Cd2Sn2AsP3 (Pc) by DFT (PBE) → relative energy E_rel (reference: C2 ordering) 25.12 meV/atom